DFT results

Task: estimate the r2SCAN meta-GGA result for ThMn2Si2 (I4/mmm).
Answer: net spin moment 0.0 μB/atom

Task: estimate the r2SCAN+U result for Al1 Fe1 O3 (R3c, No. 161).
Answer: net spin moment 0.0 μB/atom
Measurements on Al1 Fe1 O3 (orthorhombic, Pna21) find a saturation moment per atom of 0.08 μB (powder, approximate, spontaneous magnetization per Fe).

Q: What does r2SCAN meta-GGA give for Ba1 Fe2 La1 O5 (P4/mmm, No. 123)?
A: The net spin moment is 0.0 μB/atom.

Q: What does r2SCAN meta-GGA give for MnAs (manganese arsenide) (P3m1, No. 156)?
A: The net spin moment is 0.0 μB/atom.
In the lab, MnAs (NiAs type, P63/mmc) shows a saturation moment per atom of 1.7 μB (extrapolated to 0 K, magnetization).